Calculated properties

DFT (PBEsol) predicts that manganese sulfide (space group R-3m, no. 166) (+3% isotropic strain within the (10-10) plane) has a (10-10) out-of-plane strain of -2.189 %.
DFT (PBE) predicts that Ni4AgCuSn2 (space group R-3m, no. 166) (-1.5% isotropic strain within the (10-10) plane) has a (10-10) out-of-plane strain of 2.264 %.
DFT (PBEsol) predicts that ScAlN2 (space group R3m, no. 160) (-0.75% isotropic strain within the (10-10) plane) has a (10-10) out-of-plane strain of 0.635 %.
DFT (PBE) predicts that NaLiSb2F12 (space group R-3m, no. 166) (-0.8% isotropic strain within the (10-10) plane) has a (10-10) out-of-plane strain of 0.930 %.
DFT (PBE) predicts that Hf2ZrN2 (space group R-3m, no. 166) (-2.4% isotropic strain within the (10-10) plane) has a (10-10) out-of-plane strain of 1.544 %.
DFT (PBE) predicts that Hf2Zr2C3N (space group R-3m, no. 166) (-0.8% isotropic strain within the (10-10) plane) has a (10-10) out-of-plane strain of 0.404 %.
DFT (PBEsol) predicts that Ta4CrC5 (space group R-3m) (-1.5% biaxial strain in the (10-10) plane) has a (10-10) out-of-plane strain of 1.009 %.
DFT (PBE) gives MgZn3O4 (space group P3m1, no. 156) (-2.25% isotropic strain within the (10-10) plane) a (10-10) out-of-plane strain of 2.362 %.
DFT (PBE) predicts that Ge9Si (space group R3m, no. 160) (+3% isotropic strain within the (10-10) plane) has a (10-10) out-of-plane strain of -1.354 %.
DFT (PBEsol) gives Cs2LiScCl6 (space group R-3m, no. 166) (+3.6% isotropic strain within the (10-10) plane) a (10-10) out-of-plane strain of -2.112 %.
DFT (PBE) gives CoNiSi4 (space group R-3m) (+3% biaxial strain in the (10-10) plane) a (10-10) out-of-plane strain of -2.322 %.
DFT (PBEsol) gives WMoB4 (space group R-3m, no. 166) (+0.75% isotropic strain within the (10-10) plane) a (10-10) out-of-plane strain of -0.390 %.
DFT-LDA predicts that MgSc4CdAl2 (space group R-3m, no. 166) (-2% isotropic strain within the (10-10) plane) has a (10-10) out-of-plane strain of 1.293 %.
DFT (PBE) gives MgCdZn3O5 (space group R3m, no. 160) (+1.5% isotropic strain within the (10-10) plane) a (10-10) out-of-plane strain of -1.604 %.
DFT (PBE) predicts that CoAuSi4 (space group R-3m, no. 166) (-0.8% isotropic strain within the (10-10) plane) has a (10-10) out-of-plane strain of 0.778 %.
DFT (PBE) predicts that Ti2NbTa2C5 (space group R3m) (+1% biaxial strain in the (10-10) plane) has a (10-10) out-of-plane strain of -0.534 %.
DFT (PBE) gives Mg2Sn2As3 (space group R3m, no. 160) (-3% isotropic strain within the (10-10) plane) a (10-10) out-of-plane strain of 2.276 %.
DFT (PBE) predicts that ZrTi4N5 (space group R-3m) (+1.6% biaxial strain in the (10-10) plane) has a (10-10) out-of-plane strain of -1.022 %.
DFT (PBE) gives InBP2 (space group R3m, no. 160) (-3% isotropic strain within the (10-10) plane) a (10-10) out-of-plane strain of 2.881 %.
DFT-LDA predicts that Cs2CdSe2O6 (space group R-3m) (-0.75% biaxial strain in the (10-10) plane) has a (10-10) out-of-plane strain of 0.602 %.
DFT (PBE) predicts that CoAuIn4 (space group R-3m, no. 166) (-2.4% isotropic strain within the (10-10) plane) has a (10-10) out-of-plane strain of 2.621 %.
DFT (PBEsol) gives Pb3Ge2Te5 (space group R-3m, no. 166) (+1% isotropic strain within the (10-10) plane) a (10-10) out-of-plane strain of -0.824 %.
DFT (PBEsol) gives YZnPO (space group R-3m, no. 166) (-1.6% isotropic strain within the (10-10) plane) a (10-10) out-of-plane strain of 1.112 %.
DFT (PBE) gives Ga5P2As2Sb (space group R3m, no. 160) (-0.8% isotropic strain within the (10-10) plane) a (10-10) out-of-plane strain of 0.571 %.